Computed values

formula & symmetry & functional & result \\
\hline
Ir4PbGe3 & Pm & r2SCAN & mean distance from Ge to its 6 nearest neighbours 2.567 Å; mean distance from Pb to its 6 nearest neighbours 2.745 Å \\
Ge2O10Sb3 & No. 12 & r2SCAN & mean distance from Ge to its 6 nearest neighbours 1.946 Å \\
BaGaGeSb3 & No. 11 & r2SCAN & mean distance from Ge to its 6 nearest neighbours 3.089 Å \\
Ge3Mg2O8 & No. 12 & HSE06 & mean distance from Ge to its 6 nearest neighbours 1.899 Å \\
GeIn4SnTe8 & No. 10 & r2SCAN+rVV10 & mean distance from Ge to its 6 nearest neighbours 2.986 Å; mean distance from Sn to its 6 nearest neighbours 3.068 Å \\